Relaxed structures from a DFT study of the reaction PtCl2(CO)2* → PtCl2(CO)* + CO* on Si-terminated PtSi(011) (axes b < a < c) precovered with 5.7 I per nm²

They can include metastable forms and reference structures, such as a clean host or a free molecule. Learned potentials proposed many of the starting structures, and made any amorphous part.

A slab (I9Pt48Si48), relaxed in rev-vdW-DF2 with the first 48 atoms held:
105
Lattice="13.2958 0 0 -5.9615 11.8844 0 0 0 27.5" pbc="T T F"
Si 6.135 1.099 6
Si 12.101 1.52 6
Si 1.321 4.07 6
Si 7.286 4.491 6
Si -3.494 7.041 6
Si 2.472 7.462 6
Si 4.988 10.012 6
Si -2.342 10.433 6
Pt 3.877 0.831 6.859
Pt 8.06 2.352 6.859
Pt -0.938 3.802 6.859
Pt 3.245 5.323 6.859
Pt 7.544 6.773 6.859
Pt -1.569 8.294 6.859
Pt 2.729 9.744 6.859
Pt 6.912 11.265 6.859
Pt 10.164 0.376 7.21
Pt 1.167 1.826 7.21
Pt 5.35 3.347 7.21
Pt 9.648 4.797 7.21
Pt 0.535 6.318 7.21
Pt 4.834 7.768 7.21
Pt -4.279 9.289 7.21
Pt 0.019 10.739 7.21
Si 7.906 0.108 8.069
Si 10.422 2.658 8.069
Si 3.091 3.079 8.069
Si 5.607 5.629 8.069
Si -1.723 6.051 8.069
Si 0.793 8.601 8.069
Si 6.758 9.022 8.069
Si -4.021 11.572 8.069
Si 4.608 0.151 9.099
Si 7.124 2.701 9.099
Si -0.206 3.122 9.099
Si 2.31 5.672 9.099
Si 8.275 6.093 9.099
Si -2.505 8.643 9.099
Si 3.461 9.065 9.099
Si 5.977 11.615 9.099
Pt 0.567 0.984 9.958
Pt 4.866 2.433 9.958
Pt 9.049 3.955 9.958
Pt 0.051 5.405 9.958
Pt 4.234 6.926 9.958
Pt 8.533 8.376 9.958
Pt -0.58 9.897 9.958
Pt 3.719 11.347 9.958
Pt 6.955 0.468 10.269
Pt 11.174 1.986 10.344
Pt 2.129 3.429 10.258
Pt 6.369 4.928 10.278
Pt -2.68 6.405 10.281
Pt 1.54 7.925 10.321
Pt 5.799 9.372 10.258
Pt -3.26 10.871 10.28
Si 2.859 1.293 11.081
Si 8.924 1.644 11.128
Si 4.121 4.622 11.073
Si 6.529 7.235 11.09
Si -0.709 7.593 11.133
Si 7.788 10.566 11.075
Si -1.957 4.288 11.166
Si 1.694 10.225 11.171
Si 5.535 1.637 12.25
Si 0.744 4.581 12.195
Si 4.414 10.54 12.205
Si -0.454 1.23 12.29
Si 8.015 4.191 12.276
Si 3.243 7.161 12.283
Si 9.213 7.569 12.252
Si -1.602 10.138 12.262
Pt 1.545 2.395 13.038
Pt 9.978 5.313 13.005
Pt 5.228 8.342 13.043
Pt 0.361 11.284 12.988
Pt 5.691 3.938 13.075
Pt 0.923 6.87 13.088
Pt -3.941 9.881 13.06
Pt 3.567 0.429 13.175
Pt 10.528 0.937 13.152
Pt 7.868 1.974 13.21
Pt 3.035 4.868 13.165
Pt 7.247 6.374 13.19
Pt -1.763 7.928 13.213
Pt 6.7 10.821 13.166
Pt -1.172 3.438 13.278
Pt 2.502 9.358 13.271
Si 1.303 0.173 14.117
Si 3.809 2.711 14.104
Si 4.976 6.113 14.116
Si 7.488 8.663 14.107
Si 0.244 9.061 14.141
Si 9.869 3.121 14.184
Si -0.405 5.408 14.499
Si 3.259 11.322 14.505
I 7.158 0.602 15.63
I -2.306 6.754 15.704
I 0.665 0.513 16.473
I 4.213 2.412 16.545
I 4.362 6.45 16.478
I 7.878 8.358 16.546
I 0.763 4.627 16.559
I 4.387 10.577 16.595
I 9.612 3.332 16.655
